Computed values

| Formula | System | Functional | Remark | Result |
|---|---|---|---|---|
| S + Kr system (two neutral atoms in free space) | lowest electronic state found, head-on collision, by centre-of-mass energy | scalar-relativistic CCSD(T) | not checked against measurements | turning-point distance for a collision energy of 1000 eV 0.525 angstrom |
| an isolated pair of neutral Be and Sr atoms | lowest electronic state found, head-on collision, by centre-of-mass energy | scalar-relativistic MP2 | not checked against measurements | turning-point distance for a collision energy of 30 eV 1.098 angstrom; turning-point distance for a collision energy of 100 eV 0.789 angstrom; turning-point distance for a collision energy of 300 eV 0.543 angstrom; turning-point distance for a collision energy of 1000 eV 0.3442 angstrom; turning-point distance for a collision energy of 3000 eV 0.201 angstrom |
| an isolated pair of neutral Ar and Ba atoms | lowest electronic state found, head-on collision, by centre-of-mass energy | scalar-relativistic CCSD(T) | not checked against measurements | turning-point distance for a collision energy of 1 eV 2.592 angstrom; turning-point distance for a collision energy of 3 eV 2.259 angstrom; turning-point distance for a collision energy of 10 eV 1.893 angstrom; turning-point distance for a collision energy of 30 eV 1.549 angstrom; turning-point distance for a collision energy of 100 eV 1.185 angstrom; turning-point distance for a collision energy of 300 eV 0.876 angstrom |
| an isolated pair of neutral C and Xe atoms | lowest electronic state found, head-on collision, by centre-of-mass energy | scalar-relativistic PBE0 | not checked against measurements | turning-point distance for a collision energy of 1 eV 1.872 angstrom; turning-point distance for a collision energy of 3 eV 1.683 angstrom; turning-point distance for a collision energy of 10 eV 1.438 angstrom; turning-point distance for a collision energy of 30 eV 1.199 angstrom; turning-point distance for a collision energy of 100 eV 0.919 angstrom; turning-point distance for a collision energy of 300 eV 0.662 angstrom |
| N + In system (two neutral atoms in free space) | lowest electronic state found, head-on collision, by centre-of-mass energy | scalar-relativistic ωB97M-V | not checked against measurements | turning-point distance for a collision energy of 1000 eV 0.4443 angstrom; turning-point distance for a collision energy of 3000 eV 0.2852 angstrom |
| Ne + Ag system (two neutral atoms in free space) | lowest electronic state found, head-on collision, by centre-of-mass energy | scalar-relativistic r²SCAN | not checked against measurements | turning-point distance for a collision energy of 1 eV 2.003 angstrom; turning-point distance for a collision energy of 3 eV 1.736 angstrom; turning-point distance for a collision energy of 10 eV 1.459 angstrom; turning-point distance for a collision energy of 30 eV 1.217 angstrom; turning-point distance for a collision energy of 100 eV 0.944 angstrom; turning-point distance for a collision energy of 300 eV 0.705 angstrom |
| an isolated pair of neutral F and Ti atoms | lowest electronic state found, head-on collision, by centre-of-mass energy | scalar-relativistic r²SCAN | not checked against measurements | turning-point distance for a collision energy of 300 eV 0.570 angstrom; turning-point distance for a collision energy of 1000 eV 0.3798 angstrom; turning-point distance for a collision energy of 3000 eV 0.2338 angstrom |
| Sr + Tc system (two neutral atoms in free space) | lowest electronic state found, head-on collision, by centre-of-mass energy | scalar-relativistic PBE0 | not checked against measurements | turning-point distance for a collision energy of 1000 eV 0.655 angstrom; turning-point distance for a collision energy of 3000 eV 0.4674 angstrom |
| Cr + La system (two neutral atoms in free space) | lowest electronic state found, head-on collision, by centre-of-mass energy | scalar-relativistic LDA | not checked against measurements | turning-point distance for a collision energy of 1 eV 1.664 angstrom; turning-point distance for a collision energy of 3 eV 1.607 angstrom; turning-point distance for a collision energy of 10 eV 1.478 angstrom; turning-point distance for a collision energy of 30 eV 1.301 angstrom; turning-point distance for a collision energy of 100 eV 1.065 angstrom; turning-point distance for a collision energy of 300 eV 0.848 angstrom |
| an isolated pair of neutral B and Fe atoms | lowest electronic state found, head-on collision, by centre-of-mass energy | scalar-relativistic PBE0 | not checked against measurements | turning-point distance for a collision energy of 1000 eV 0.3127 angstrom; turning-point distance for a collision energy of 3000 eV 0.1918 angstrom |
| Te + Au system (two neutral atoms in free space) | lowest electronic state found, head-on collision, by centre-of-mass energy | scalar-relativistic Hartree-Fock | not checked against measurements | turning-point distance for a collision energy of 1000 eV 0.773 angstrom; turning-point distance for a collision energy of 3000 eV 0.568 angstrom |
| an isolated pair of neutral V and Ir atoms | lowest electronic state found, head-on collision, by centre-of-mass energy | scalar-relativistic CCSD(T) | not checked against measurements; lacks spin-orbit coupling, which matters here | turning-point distance for a collision energy of 1 eV 1.574 angstrom; turning-point distance for a collision energy of 3 eV 1.526 angstrom; turning-point distance for a collision energy of 10 eV 1.419 angstrom; turning-point distance for a collision energy of 30 eV 1.266 angstrom; turning-point distance for a collision energy of 100 eV 1.053 angstrom |
| Ar + Ag system (two neutral atoms in free space) | lowest electronic state found, head-on collision, by centre-of-mass energy | scalar-relativistic LDA | not checked against measurements | turning-point distance for a collision energy of 1000 eV 0.576 angstrom; turning-point distance for a collision energy of 3000 eV 0.3918 angstrom |
| Cu + Lu system (two neutral atoms in free space) | lowest electronic state found, head-on collision, by centre-of-mass energy | scalar-relativistic ωB97M-V | not checked against measurements | turning-point distance for a collision energy of 1000 eV 0.644 angstrom; turning-point distance for a collision energy of 3000 eV 0.4696 angstrom |
| Cd + La system (two neutral atoms in free space) | lowest electronic state found, head-on collision, by centre-of-mass energy | scalar-relativistic ωB97M-V | not checked against measurements | turning-point distance for a collision energy of 1 eV 2.485 angstrom; turning-point distance for a collision energy of 3 eV 2.231 angstrom; turning-point distance for a collision energy of 10 eV 1.893 angstrom; turning-point distance for a collision energy of 30 eV 1.572 angstrom; turning-point distance for a collision energy of 100 eV 1.246 angstrom; turning-point distance for a collision energy of 300 eV 0.990 angstrom |
| an isolated pair of neutral Na and W atoms | lowest electronic state found, head-on collision, by centre-of-mass energy | scalar-relativistic CCSD(T) | not checked against measurements; lacks spin-orbit coupling, which matters here; less sure, as one determinant describes the pair poorly | turning-point distance for a collision energy of 1 eV 2.054 angstrom; turning-point distance for a collision energy of 3 eV 1.863 angstrom; turning-point distance for a collision energy of 10 eV 1.567 angstrom |
| Ge + Tc system (two neutral atoms in free space) | lowest electronic state found, head-on collision, by centre-of-mass energy | scalar-relativistic ωB97M-V | not checked against measurements | turning-point distance for a collision energy of 1 eV 1.780 angstrom; turning-point distance for a collision energy of 3 eV 1.705 angstrom; turning-point distance for a collision energy of 10 eV 1.556 angstrom; turning-point distance for a collision energy of 30 eV 1.354 angstrom; turning-point distance for a collision energy of 100 eV 1.091 angstrom; turning-point distance for a collision energy of 300 eV 0.849 angstrom |
| C + Ca system (two neutral atoms in free space) | lowest electronic state found, head-on collision, by centre-of-mass energy | scalar-relativistic PBE0 | not checked against measurements | turning-point distance for a collision energy of 1000 eV 0.3209 angstrom; turning-point distance for a collision energy of 3000 eV 0.1922 angstrom |
| F + Ga system (two neutral atoms in free space) | lowest electronic state found, head-on collision, by centre-of-mass energy | scalar-relativistic MP2 | not checked against measurements | turning-point distance for a collision energy of 1000 eV 0.4079 angstrom; turning-point distance for a collision energy of 3000 eV 0.2652 angstrom |
| an isolated pair of neutral Ga and Se atoms | lowest electronic state found, head-on collision, by centre-of-mass energy | scalar-relativistic r²SCAN | not checked against measurements | turning-point distance for a collision energy of 1 eV 1.679 angstrom; turning-point distance for a collision energy of 3 eV 1.614 angstrom; turning-point distance for a collision energy of 10 eV 1.470 angstrom; turning-point distance for a collision energy of 30 eV 1.270 angstrom; turning-point distance for a collision energy of 100 eV 1.016 angstrom; turning-point distance for a collision energy of 300 eV 0.802 angstrom |
| Zr + Te system (two neutral atoms in free space) | lowest electronic state found, head-on collision, by centre-of-mass energy | scalar-relativistic LDA | not checked against measurements | turning-point distance for a collision energy of 1000 eV 0.702 angstrom; turning-point distance for a collision energy of 3000 eV 0.4987 angstrom |
| H + Bi system (two neutral atoms in free space) | lowest electronic state found, head-on collision, by centre-of-mass energy | scalar-relativistic MP2 | not checked against measurements; lacks spin-orbit coupling, which matters here | turning-point distance for a collision energy of 1 eV 1.288 angstrom; turning-point distance for a collision energy of 3 eV 1.200 angstrom; turning-point distance for a collision energy of 10 eV 1.028 angstrom; turning-point distance for a collision energy of 30 eV 0.816 angstrom; turning-point distance for a collision energy of 100 eV 0.574 angstrom |
| Se + In system (two neutral atoms in free space) | lowest electronic state found, head-on collision, by centre-of-mass energy | scalar-relativistic MP2 | not checked against measurements | turning-point distance for a collision energy of 1000 eV 0.659 angstrom; turning-point distance for a collision energy of 3000 eV 0.4679 angstrom |
| O + Xe system (two neutral atoms in free space) | lowest electronic state found, head-on collision, by centre-of-mass energy | scalar-relativistic CCSD(T) | not checked against measurements | turning-point distance for a collision energy of 1 eV 1.705 angstrom; turning-point distance for a collision energy of 3 eV 1.555 angstrom; turning-point distance for a collision energy of 10 eV 1.364 angstrom; turning-point distance for a collision energy of 30 eV 1.171 angstrom; turning-point distance for a collision energy of 100 eV 0.938 angstrom; turning-point distance for a collision energy of 300 eV 0.702 angstrom |
| Mg + Zr system (two neutral atoms in free space) | lowest electronic state found, head-on collision, by centre-of-mass energy | scalar-relativistic CCSD(T) | not checked against measurements; less sure, as one determinant describes the pair poorly | turning-point distance for a collision energy of 1 eV 2.349 angstrom |
| Zr + Pb system (two neutral atoms in free space) | lowest electronic state found, head-on collision, by centre-of-mass energy | scalar-relativistic ωB97M-V | not checked against measurements | turning-point distance for a collision energy of 300 eV 0.992 angstrom; turning-point distance for a collision energy of 1000 eV 0.741 angstrom; turning-point distance for a collision energy of 3000 eV 0.538 angstrom |
| Rb + La system (two neutral atoms in free space) | lowest electronic state found, head-on collision, by centre-of-mass energy | scalar-relativistic ωB97M-V | not checked against measurements | turning-point distance for a collision energy of 1000 eV 0.699 angstrom; turning-point distance for a collision energy of 3000 eV 0.4953 angstrom |
| an isolated pair of neutral C and O atoms | lowest electronic state found, head-on collision, by centre-of-mass energy | scalar-relativistic MP2 | not checked against measurements | turning-point distance for a collision energy of 1 eV 0.822 angstrom; turning-point distance for a collision energy of 3 eV 0.806 angstrom; turning-point distance for a collision energy of 10 eV 0.761 angstrom; turning-point distance for a collision energy of 30 eV 0.679 angstrom; turning-point distance for a collision energy of 100 eV 0.542 angstrom; turning-point distance for a collision energy of 300 eV 0.3826 angstrom |
| Be + Ni system (two neutral atoms in free space) | lowest electronic state found, head-on collision, by centre-of-mass energy | scalar-relativistic LDA | not checked against measurements | turning-point distance for a collision energy of 1000 eV 0.2913 angstrom; turning-point distance for a collision energy of 3000 eV 0.1769 angstrom |
| He + O system (two neutral atoms in free space) | lowest electronic state found, head-on collision, by centre-of-mass energy | scalar-relativistic PBE0 | not checked against measurements | turning-point distance for a collision energy of 1 eV 1.502 angstrom; turning-point distance for a collision energy of 3 eV 0.952 angstrom; turning-point distance for a collision energy of 10 eV 0.679 angstrom; turning-point distance for a collision energy of 30 eV 0.525 angstrom; turning-point distance for a collision energy of 100 eV 0.3703 angstrom; turning-point distance for a collision energy of 300 eV 0.2402 angstrom |
| Zn–Zn pair (neutral atoms, isolated) | lowest electronic state found, head-on collision, by centre-of-mass energy | scalar-relativistic LDA | not checked against measurements | turning-point distance for a collision energy of 1 eV 1.998 angstrom; turning-point distance for a collision energy of 3 eV 1.779 angstrom; turning-point distance for a collision energy of 10 eV 1.507 angstrom; turning-point distance for a collision energy of 30 eV 1.257 angstrom; turning-point distance for a collision energy of 100 eV 1.001 angstrom; turning-point distance for a collision energy of 300 eV 0.779 angstrom |
| an isolated pair of neutral Tc and Rh atoms | lowest electronic state found, head-on collision, by centre-of-mass energy | scalar-relativistic MP2 | not checked against measurements | turning-point distance for a collision energy of 100 eV 1.118 angstrom; turning-point distance for a collision energy of 1000 eV 0.687 angstrom; turning-point distance for a collision energy of 3000 eV 0.4877 angstrom |